compound & case & functional & remark & d(Cl_ads–Si_surf), shortest [Å] \\
\hline
Cl/WSi$_{2}$(112) (tetragonal, Si termination, O precoverage 7.2 nm⁻²) & surface cell area 1.24 nm² & rev-vdW-DF2 & the surface itself rearranges; the layer rearranges into a lower form than its reference; the layer has a lower arrangement that the search missed; the search may have missed a lower arrangement of the layer; may include a further rebuilding of the surface & 2.08 \\